With r²SCAN, we obtain for Hf4ScS8 [R-3m] an average interband ε₂ between 800 and 2500 nm of 4.1.

Calculations on MnVTi [Imma] with r²SCAN yield an average interband ε₂ between 800 and 2500 nm of 43.